First-principles data

[PBEsol] rutile GeO2(001) surface, 7.2 Å film: mean nearest-neighbor separation = 1.841 Å, film thickness (nucleus to nucleus) = 6.124 Å, smallest interatomic separation = 1.807 Å
[PBEsol] orthorhombic NiGe(100) surface, 8.0 Å film: mean nearest-neighbor separation = 2.346 Å, film thickness (nucleus to nucleus) = 7.178 Å, smallest interatomic separation = 2.309 Å
[PBE] palladium selenide (PdSe2) (Pa-3, cubic), (001) surface plane, 12.5 Å film: mean nearest-neighbor separation = 2.479 Å, film thickness (nucleus to nucleus) = 11.08 Å, smallest interatomic separation = 2.407 Å
[PBEsol] fluorite CaF2(111) surface, 12.5 Å film: mean nearest-neighbor separation = 2.342 Å, film thickness (nucleus to nucleus) = 11.00 Å, smallest interatomic separation = 2.335 Å
[PBE] titanium gallium silicide (Ti2GaSi) (Pmc21, orthorhombic), (010) surface plane, 10.2 Å film: mean nearest-neighbor separation = 2.558 Å, film thickness (nucleus to nucleus) = 9.895 Å, smallest interatomic separation = 2.483 Å
[PBE+D3(BJ)] indium gallium selenide (In3GaSe4) (Pm, monoclinic), nanosheet, 2 layers: mean nearest-neighbor separation = 2.587 Å, thickness t measured between outermost atomic centres = 13.60 Å, mean layer spacing = 8.250 Å
[r2SCAN] lautite (CuAsS), (010) surface plane, 3.8 Å film: mean nearest-neighbor separation = 2.207 Å, film thickness (nucleus to nucleus) = 2.077 Å, smallest interatomic separation = 2.190 Å
[PBEsol] barium copper arsenide (BaCu2As2) (I4/mmm, tetragonal), (100) surface plane, 10.5 Å film: mean nearest-neighbor separation = 2.557 Å, film thickness (nucleus to nucleus) = 8.710 Å, smallest interatomic separation = 2.315 Å
[PBE] RuFe2 (Fmmm), (100) surface, 5.7 Å film: mean nearest-neighbor separation = 2.394 Å, film thickness (nucleus to nucleus) = 4.191 Å, smallest interatomic separation = 2.369 Å
[PBE] cadmium zinc telluride (Cd2ZnTe3) (I-4m2, tetragonal), (100) surface plane, 6.8 Å film: mean nearest-neighbor separation = 2.732 Å, film thickness (nucleus to nucleus) = 5.026 Å, smallest interatomic separation = 2.632 Å
[r2SCAN] Ag-Pt-Au compound AgPt3Au2 (C2, monoclinic), (100) surface plane, 4.6 Å film: mean nearest-neighbor separation = 2.739 Å, film thickness (nucleus to nucleus) = 2.850 Å, smallest interatomic separation = 2.644 Å
[PBE] ZrO2, (001) film, about 14 Å thick, with S for the outermost O: mean nearest-neighbor separation = 2.133 Å, thickness t measured between outermost atomic centres = 13.51 Å, d_NN between a substituted site and the rest of the film = 2.434 Å
[PBE] In2CO (P3m1), (11-20) surface, 3.7 Å film: mean nearest-neighbor separation = 2.108 Å, film thickness (nucleus to nucleus) = 2.674 Å, smallest interatomic separation = 2.089 Å
[PBE] Pd2GeSi(010) surface (Pmc21, orthorhombic), 6.3 Å film: mean nearest-neighbor separation = 2.456 Å, film thickness (nucleus to nucleus) = 5.043 Å, smallest interatomic separation = 2.388 Å
[PBE] Hf4Te3Se5, sheet: mean nearest-neighbor separation = 2.734 Å, thickness t measured between outermost atomic centres = 3.728 Å, unit-cell parameter a = 7.655 Å, b = 13.32 Å, mean interatomic distance between selenium and its 3 nearest neighbouring atoms = 2.688 Å, mean interatomic distance between tellurium and its 3 nearest neighbouring atoms = 2.900 Å
[PBEsol] nickel silicide (NiSi) (Pmmn, orthorhombic), (010) surface plane, 6.5 Å film: mean nearest-neighbor separation = 2.299 Å, film thickness (nucleus to nucleus) = 4.876 Å, smallest interatomic separation = 2.266 Å
[PBE] Fe-Pd compound FePd (R-3m, rhombohedral), (11-20) surface plane, 5.4 Å film: mean nearest-neighbor separation = 2.515 Å, film thickness (nucleus to nucleus) = 4.104 Å, smallest interatomic separation = 2.428 Å
[PBE] TiAl2 (Cmmm), (100) surface, 7.9 Å film: mean nearest-neighbor separation = 2.754 Å, film thickness (nucleus to nucleus) = 6.097 Å, smallest interatomic separation = 2.732 Å
[PBEsol] rock-salt NaCl(110) surface (Fm-3m, cubic), 7.9 Å film: mean nearest-neighbor separation = 2.707 Å, film thickness (nucleus to nucleus) = 5.996 Å, smallest interatomic separation = 2.688 Å
[PBEsol] MgLa2TiO6 (P21/c), (010) surface, 5.6 Å film: mean nearest-neighbor separation = 1.993 Å, film thickness (nucleus to nucleus) = 4.762 Å, smallest interatomic separation = 1.827 Å
[PBE] Mg-Hg compound MgHg2 (I4/mmm, tetragonal), (110) surface plane, 13.8 Å film: mean nearest-neighbor separation = 2.977 Å, film thickness (nucleus to nucleus) = 11.44 Å, smallest interatomic separation = 2.965 Å
[PBEsol] WGe2 (I4/mmm), (100) surface, 8.3 Å film: mean nearest-neighbor separation = 2.627 Å, film thickness (nucleus to nucleus) = 6.719 Å, smallest interatomic separation = 2.547 Å
[PBEsol] scandium gallium nitride (Sc2GaN3) (P-3m1, trigonal), (10-10) surface plane, 5.4 Å film: mean nearest-neighbor separation = 1.958 Å, film thickness (nucleus to nucleus) = 4.991 Å, smallest interatomic separation = 1.852 Å
[PBE] platinum palladium silicide (PtPdSi2) (P21/m, monoclinic), (010) surface plane, 7.1 Å film: mean nearest-neighbor separation = 2.403 Å, film thickness (nucleus to nucleus) = 5.271 Å, smallest interatomic separation = 2.363 Å